Simulation summary

AgMnCrCl6 (space group P-31c) by r2SCAN+U => electron mass (in the ab plane) 4.7 m_e, electron mass (along c) 2.5 m_e
scottyite (BaCu2Si2O7) by r2SCAN+U => net moment 0.00 μB per atom
Hf2Pt3Zn (space group P4mm) by r2SCAN => interband ε2 (3 eV) 16, interband ε2 (5 eV) 16
MoCrPt6 (space group P4/mmm) by r2SCAN => site moments (Mo) 0.85 μB, site moments (Cr) 3.42 μB
ThOBr (space group R-3m) by r2SCAN+rVV10 => mean Bader basin volume (Th) 21.3 Å³, mean Bader basin volume (O) 12.3 Å³, mean Bader basin volume (Br) 36.2 Å³
Zn3AsI2Cl (space group Pm) by r2SCAN+rVV10 => distance to the next valence band 0.46 eV
V2Se (space group C2/m) by r2SCAN => plasma frequency 1.41 eV, rms Fermi velocity 1.55 ×10⁵ m/s, resistivity times mean free path 40.5 ×10⁻¹⁶ Ω m², lowest plasma frequency 1.13 eV, highest plasma frequency 1.63 eV, resistivity times mean free path along best axis 30.2 ×10⁻¹⁶ Ω m²
LaCrF7 (space group P2_1/c) by r2SCAN+U => electrons per atom (filled shells, F 2p) 5.5, band centre from the valence band top (filled shells, F 2p) -2.77 eV
Ba2InIrO6 (space group Fm-3m) by r2SCAN => states at the Fermi level per eV per atom of its element (Ba 5d) 0.080, states at the Fermi level per eV per atom of its element (In 5s) 0.002, states at the Fermi level per eV per atom of its element (In 5p) 0.038, states at the Fermi level per eV per atom of its element (Ir 5d) 2.19, states at the Fermi level per eV per atom of its element (O 2p) 0.27
CaYAgTe3 (space group C2/m) by r2SCAN+rVV10 => electrons per atom (filled shells, Ag 4d) 9.9, band centre from the valence band top (filled shells, Ag 4d) -4.34 eV, electrons per atom (filled shells, Y 4d) 1.9, electrons per atom (filled shells, Te 5s) 1.8, band centre from the valence band top (filled shells, Te 5s) -11.03 eV, electrons per atom (filled shells, Te 5p) 4.9
Li4VI6F (space group Cm) by r2SCAN+U+rVV10 => electron mass (along a) 7.0 m_e, electron mass (along b) 18 m_e
Bi2GaTaO7 (space group Imma) by r2SCAN => distance to the next valence band 0.00 eV